Simulation summary

r²SCAN on HSE06 geometries run on α-Al2O3 (R-3c), Hf on Al's site next to interstitial H, charge +1, spin 1/2, about C1 symmetry, nucleus: Al with 6 O at 1.84 to 2.01 Å, 3.49 Å from the atom with the most spin (remark: this charge is never the stable one; the isotropic part lacks core polarization) finished: isotropic component of the aluminum-27 hyperfine interaction = 6.05 MHz, axial part b of the aluminum-27 hyperfine interaction (A∥ = A_iso + 2b) = 1.06 MHz
r²SCAN on HSE06 geometries run on wurtzite aluminum nitride, Al-site Sc complexed with Al-site Li (Sc_Al–Li_Al), charge 0, spin 1, about Cs symmetry, nucleus: Al with 4 N at 1.87 to 1.91 Å, 1.91 Å from the atom with the most spin, mean of 2 alike (remark: the isotropic part lacks core polarization) finished: isotropic component of the aluminum-27 hyperfine interaction = -11.3 MHz, axial part b of the aluminum-27 hyperfine interaction (A∥ = A_iso + 2b) = 0.72 MHz